Simulation summary

## orthorhombic Ag10 La4 Mg3 (Cmce)
r2SCAN results
compression modulus: 65 GPa

## rhombohedral Cu4 Mg1 Sc3 (R$\bar{3}$m)
r2SCAN results
net magnetic moment μ: 0.00 μB per atom

## tetragonal Ag1 Mg2 Zr2 (I4/mmm)
r2SCAN results
volume: 21.1 Å³ per atom

## monoclinic Ba1 P3 (C2/m)
DD-RSH-CAM with spin-orbit coupling results
theoretical DD-RSH-CAM minimum direct gap minus fundamental gap: 0.17 eV

## AuOCl (R-3), interstitial H
r2SCAN+rVV10, against HSE06's band edges results
energy separation between the deepest defect level and the nearest band edge: 0.65 eV
depth of the donor charge transition level from the CBM: 0.65 eV
formation energy of interstitial H⁺ with the Fermi level at the valence band maximum: -1.55 eV

## ZrSbSe (Immm)
r2SCAN+rVV10 results
compression modulus: 86 GPa

## Sr4Zn3Al (Pmm2), (001) surface
r2SCAN results
r2SCAN molecular adsorption energy of NH$_{3}$: -0.66 eV

## Mn4FeGa (C2/m)
PBEsol results
E$_{form}$: -0.01 eV per atom